First-principles data

Within optB88-vdW, B2MnP2Rh [No. 6] is found to have a calculated band gap of 0.00 eV.

GeHf2Si3V2 [No. 6] (with the lattice vectors of Ti2V2Si3Ge) was studied in DFT-PBEsol, where its calculated band gap equals 0.00 eV.

Ti2CN [Pmmn] was studied in SCAN, where its calculated band gap equals 0.00 eV.

Within HSE06@PBE, Al5As3GaSb3 [No. 6] (+1% axial strain in the [001] direction) is found to have a calculated band gap of 1.16 eV.

Within HSE03, MoSi6W2 [No. 21] (ε_biax = -3% in the (010) plane) (remark: doubtful: the step to a band edge, which was taken from another method's bands, may not hold here) is found to have a calculated band gap of 0.00 eV.

Within DFT-PBEsol, Al3Ga4Sb7 [No. 160] is found to have a calculated band gap of 0.35 eV.

Bi2GeSeTe3 [No. 44] was studied in DFT-PBE, where its calculated band gap equals 0.00 eV.

BaO6PbTi2 [No. 25] (ε_biax = -1.5% in the (001) plane) was studied in DFT-PBE, where its calculated band gap equals 2.00 eV.

WPt [Pmma] (-1% biaxial strain in the (100) plane) was studied in DFT-PBE, where its calculated band gap equals 0.00 eV.

Be4MgSSe4 [No. 44] was studied in DFT-PBEsol, where its calculated band gap equals 2.32 eV.

Cd4SSeTe2 [No. 6] (ε_biax = +1.2% in the (001) plane) was studied in DFT-HSE06, where its calculated band gap equals 0.60 eV.

Within HSE06@PBE, ordered Ge0.5Si0.5O2 [No. 82] (ε_biax = +0.75% in the (001) plane) is found to have a calculated band gap of 6.50 eV.

Within SCAN, HfZr3CN3 [P3m1] (+0.75% shear strain between [1-100] and [0001]) is found to have a calculated band gap of 0.00 eV.

Within DFT-PBE, CrMnO4 [No. 65] (+2.4% axial strain in the [001] direction) is found to have a calculated band gap of 0.00 eV.

When unstrained InS (β, orthorhombic, Pnnm) is measured, the band gap is 2.07 eV (indirect). Within r2SCAN0, InS [No. 12] (ε_biax = -0.5% in the (001) plane) is found to have a calculated band gap of 2.43 eV.

Experiment gives unstrained CSi (α, P63mc) a band gap of 3.03 eV (0 K, indirect). Within GFN1-xTB (tight binding), CSi [No. 156] (+2.25% shear deformation between [0001] and [1-100]) is found to have a calculated band gap of 2.17 eV.